1. chalcopyrite ZnGeAs2 (I-42d): r2SCAN with independent particles and r2SCAN's gap, where absorption reaches 1 per μm absorption onset (α = 1 μm⁻¹) 0.77 eV
2. pertechnetyl fluoride (TcO3F) (P21/c, monoclinic): r2SCAN+rVV10 with independent particles and HSE06's gap, where absorption reaches 1 per μm absorption onset (α = 1 μm⁻¹) 4.34 eV
3. NaCuS (P63/mmc, hexagonal): r2SCAN+rVV10 with independent particles and HSE06's gap, where absorption reaches 1 per μm absorption onset (α = 1 μm⁻¹) 1.60 eV
4. Ba2(O2)F2 (C2/m, monoclinic), gap: HSE06, wavelength: 589, thickness: 500: r2SCAN with independent particles and HSE06's gap, where absorption reaches 1 per μm absorption onset (α = 1 μm⁻¹) 5.28 eV
5. ZnSnTe5 (I-4), gap: own, wavelength: 589, thickness: 500: r2SCAN+rVV10 with independent particles and r2SCAN+rVV10's gap, where absorption reaches 1 per μm absorption onset (α = 1 μm⁻¹) 1.04 eV
6. BaGe(AsO4)2 (C2/m, monoclinic): r2SCAN with independent particles and HSE06's gap, where absorption reaches 1 per μm (remark: by direct transitions alone, 0.28 eV above the indirect gap) absorption onset (α = 1 μm⁻¹) 5.36 eV
7. NaVO2F2 (P21, monoclinic): an independent-particle absorption spectrum (r2SCAN, shifted to HSE06's gap) (remark: by direct transitions alone, 0.59 eV above the indirect gap) absorption onset (α = 1 μm⁻¹) 4.45 eV
8. GeWO4 (P2/c): an independent-particle absorption spectrum (r2SCAN+D4, shifted to HSE06's gap) (remark: by direct transitions alone, 0.11 eV above the indirect gap) absorption onset (α = 1 μm⁻¹) 3.14 eV
9. MgAgAs-type LuPtSb: r2SCAN+rVV10 with independent particles and r2SCAN+rVV10's gap, where absorption reaches 1 per μm absorption onset (α = 1 μm⁻¹) 0.40 eV
10. WSi2P4 (P63/mmc, hexagonal): r2SCAN+rVV10 with independent particles and HSE06's gap, where absorption reaches 1 per μm absorption onset (α = 1 μm⁻¹) 1.10 eV
11. Sr3SbAs (R-3): r2SCAN with independent particles and r2SCAN's gap, where absorption reaches 1 per μm (remark: by direct transitions alone, 0.19 eV above the indirect gap) absorption onset (α = 1 μm⁻¹) 1.48 eV
12. KSnGeH (P3m1, trigonal): r2SCAN with independent particles and r2SCAN's gap, where absorption reaches 1 per μm absorption onset (α = 1 μm⁻¹) 0.83 eV